Computed values

At the rev-vdW-DF2 level, a substitutional Ni impurity at a lattice site 4.5 Å beneath the (0001) surface of Ti (remark: magnetic, but relaxed without spin) shows a Ni height above the topmost atoms of the clean surface of -4.55 Å, a Ni off-centering distance of 0.03 Å, a distance between Ni and the closest Ti atom of 2.72 Å, a net Bader charge of Ni of -1.55 e and a maximum host-atom displacement Δr_max of 0.28 Å. According to rev-vdW-DF2, one Ni_Ti substitutional defect at 2.2 Å depth under the TiN(100) surface has a Ni height above the topmost atoms of the clean surface of -1.66 Å, a Ni off-centering distance of 0.57 Å, a distance between Ni and the closest N atom of 1.92 Å, a distance between Ni and the closest Ti atom of 2.52 Å, a net Bader charge of Ni of 0.49 e and a maximum host-atom displacement Δr_max of 0.26 Å.